| crystal | space group | method | E<sub>form</sub> [eV/atom] |
|---|---|---|---|
| LaYPdAg | F-43m | r2SCAN | -0.5 |